DFT results

Q: What does MACE-MPA-0 (machine-learned potential) give for In3GaO6 in R3?
A: The average volume per atom is 12 Å³/atom.

Q: What does MACE-MPA-0 (machine-learned potential) give for Sc$_2$InN$_3$ in No. 164?
A: The average volume per atom is 12 Å³/atom.